Calculated properties

## an O vacancy with added 2 H near the interface of amorphous SiO2 on amorphous InGaZnO4, 5.6 Å into the amorphous SiO2 from interface 1
r2SCAN meta-GGA results
remark: one site in one model; includes a wider rearrangement of the stack; an unsure charge correction; the passivant doesn't stay bonded at the defect; not checked against measurements
interstitial-H binding energy (positive if bound) relative to 2 separate H_i 4.1 Å into amorphous SiO₂, Fermi energy at the a-InGaZnO₄ VBM: 0.24 eV
E_bind (>0 if bound) with respect to 2 separate H_i at 4.1 Å inside a-SiO₂, EF at the a-InGaZnO₄ mid-gap: 0.24 eV
binding energy (positive if bound) relative to 2 separate atoms of interstitial H 4.1 Å into the amorphous SiO₂, Fermi level at the CBM of amorphous InGaZnO₄: 0.24 eV